Task: estimate the r2SCAN+U result for BaFe4InO7 (Imm2).
Answer: density 5.55 g/cm³ and energy above competing phases 49 meV/atom

Q: What does r2SCAN+rVV10 give for VPb2O3F2 (I4mm)?
A: The density is 7.73 g/cm³, the energy above competing phases is 98 meV/atom and the cohesive energy is 4.93 eV/atom.

Task: estimate the DFT-PBE result for Ga4Co2Li (I4/mmm).
Answer: density 6.94 g/cm³, energy above competing phases 51 meV/atom, cohesive energy 3.39 eV/atom and states at Fermi level 0.63 per eV per atom

When Mg(OH)2 (brucite, P-3m1) is measured, the density is 2.4 g/cm³.
Task: estimate the r2SCAN+D3 result for Mg(OH)2 (Fdd2).
Answer: density 2.67 g/cm³ and energy above competing phases 41 meV/atom

Q: What does DFT-PBE give for Ni2KSe3 (R-3m)?
A: The density is 4.56 g/cm³, the energy above competing phases is 5 meV/atom and the cohesive energy is 3.58 eV/atom.

Task: estimate the r2SCAN+U result for KNiRhF6 (F-43m).
Answer: density 4.15 g/cm³

Task: estimate the DFT-r2SCAN result for ZnFe4V2Ge (P4/mmm).
Answer: density 8.00 g/cm³, energy above competing phases 148 meV/atom, cohesive energy 4.19 eV/atom and states at Fermi level 0.36 per eV per atom

Task: estimate the r2SCAN+rVV10 result for AuBi2O2I3 (Cmme).
Answer: density 8.17 g/cm³, energy above competing phases 10 meV/atom and cohesive energy 3.19 eV/atom

Task: estimate the r2SCAN+rVV10 result for Al2Na2As2O7 (P-3m1).
Answer: density 3.15 g/cm³, energy above competing phases 27 meV/atom and cohesive energy 5.04 eV/atom

Q: What does DFT-r2SCAN give for Si3B4O12 (R3)?
A: The density is 1.06 g/cm³, the energy above competing phases is 72 meV/atom and the cohesive energy is 6.53 eV/atom.

Q: What does DFT-r2SCAN give for Mn2RhIr (I4/mmm)?
A: The density is 12.40 g/cm³, the energy above competing phases is 4 meV/atom, the cohesive energy is 5.20 eV/atom and the states at Fermi level is 0.64 per eV per atom.

Q: What does DFT-r2SCAN give for CuRbH2 (Fd-3m)?
A: The density is 4.29 g/cm³ and the cohesive energy is 2.46 eV/atom.

Experiment gives ReF4 (phase not stated) a density of 7.49 g/cm³.
Task: estimate the DFT-r2SCAN result for ReF4 (I4/m).
Answer: density 6.43 g/cm³, energy above competing phases 26 meV/atom and cohesive energy 4.39 eV/atom

Q: What does DFT-r2SCAN give for LiLaC2O6 (C2/c)?
A: The density is 3.90 g/cm³, the energy above competing phases is -20 meV/atom and the cohesive energy is 6.12 eV/atom.

Task: estimate the DFT-PBE result for BaMn2As2 (I4/mmm).
Answer: density 5.89 g/cm³, energy above competing phases -112 meV/atom and cohesive energy 3.79 eV/atom

Task: estimate the LAK result for ZnMg2P2 (P3m1).
Answer: density 2.97 g/cm³

Q: What does DFT-PBEsol give for RhNi4Te4 (Fm-3m)?
A: The density is 7.85 g/cm³ and the states at Fermi level is 1.20 per eV per atom.

Task: estimate the DFT-r2SCAN result for CoHf4P (P4/mcc).
Answer: density 12.49 g/cm³, energy above competing phases 102 meV/atom, cohesive energy 6.20 eV/atom and states at Fermi level 0.86 per eV per atom

Measurements on Fe2CaO4 (Pnma) find a density of 4.68 g/cm³.
Q: What does r2SCAN+U give for Fe2CaO4 (Cmcm)?
A: The density is 4.77 g/cm³.

Task: estimate the DFT-PBE result for PtRh3V2Ge2 (P-4m2).
Answer: density 10.97 g/cm³, cohesive energy 5.57 eV/atom and states at Fermi level 0.66 per eV per atom

Q: What does r2SCAN+U give for Co5Ba5O14 (C2)?
A: The density is 6.06 g/cm³.

Task: estimate the r2SCAN+U result for VFeCuO5 (C2/c).
Answer: density 4.43 g/cm³

Task: estimate the DFT-r2SCAN result for SnZnN2 (Pm).
Answer: density 6.54 g/cm³ and energy above competing phases -65 meV/atom

When CrI2 (monoclinic, C2/m) is measured, the density is 5.196 g/cm³. When CrI2 (phase not stated) is measured, the cohesive energy is 2.65 eV per atom (heats of formation).
Task: estimate the r2SCAN+rVV10 result for CrI2 (P312).
Answer: density 5.32 g/cm³, energy above competing phases 62 meV/atom, cohesive energy 2.75 eV/atom and states at Fermi level 0.67 per eV per atom

Q: What does DFT-PBE give for K2PdCl6 (Fm-3m)?
A: The density is 2.66 g/cm³, the energy above competing phases is -92 meV/atom and the cohesive energy is 2.76 eV/atom.

When MnKCl3 (tetragonal perovskite) is measured, the density is 2.67 g/cm³ (flotation in toluene).
Q: What does r2SCAN+U give for MnKCl3 (Pnma)?
A: The density is 2.67 g/cm³ and the energy above competing phases is -12 meV/atom.

Q: What does DFT-PBE give for AgSeS2 (C2) (without spin polarization)?
A: The density is 3.96 g/cm³ and the cohesive energy is 2.75 eV/atom.

Q: What does DFT-PBE give for NbFeF6 (Fm-3m)?
A: The density is 3.29 g/cm³, the energy above competing phases is 90 meV/atom, the cohesive energy is 4.97 eV/atom and the states at Fermi level is 0.65 per eV per atom.

Q: What does r2SCAN+D4 give for AsO2Cl3 (C2/c)?
A: The density is 2.46 g/cm³.

Task: estimate the DFT-r2SCAN result for AlGaCs2H4 (P2_1/m).
Answer: density 3.28 g/cm³, energy above competing phases 23 meV/atom and cohesive energy 2.43 eV/atom

Task: estimate the r2SCAN+U result for Cr2Cs2O5 (I2_13).
Answer: density 4.14 g/cm³ and energy above competing phases 181 meV/atom

Task: estimate the r2SCAN+rVV10 result for In3CuSb2Se2 (P-4m2).
Answer: density 5.76 g/cm³, energy above competing phases 56 meV/atom and cohesive energy 3.20 eV/atom